Computed values

ScHo<sub>3</sub>O<sub>6</sub> (space group R-3); r2SCAN; compression modulus: 164 GPa
Ni<sub>2</sub>CaSi<sub>3</sub> (space group I4/mmm); r2SCAN; compression modulus: 116 GPa
Ti<sub>2</sub>Te (space group Pnma); r2SCAN (remark: the magnetic order is undecided); magnetic moment: 0.00 μB per atom
Ca2HoTaO6 (space group P21/c); the study of doping limits (r²SCAN, against HSE06's band edges); depth of the n-type pinning level below the bottom of the conduction band: 1.22 eV; p-type pinning energy relative to the VBM: 2.03 eV